First-principles data

[PBEsol ΔSCF on r2SCAN+rVV10 geometries] MgO(100) (clean surface), surface Mg atom (bonded to 5 O, and to O of the adsorbate; 0.1 Å above the adsorbate-free surface's top heavy atom) beside intact adsorbed MeOH, surface coverage 0.71 nm⁻²: core-level Mg 2p3/2 binding-energy shift (relative to the substrate's own line) = 0.58 eV